Calculated properties

r2SCAN run on LaYAl (I4mm) finished: reflectance at a wavelength of 450 nm = 51 %, reflectance at a wavelength of 550 nm = 57 %, reflectance at a wavelength of 633 nm = 63 %, reflectance at a wavelength of 650 nm = 61 %
r2SCAN run on Ga6CuMg2 (C2/m, No. 12) finished: reflectance at a wavelength of 450 nm = 77 %, reflectance at a wavelength of 550 nm = 78 %, reflectance at a wavelength of 633 nm = 79 %, reflectance at a wavelength of 650 nm = 80 %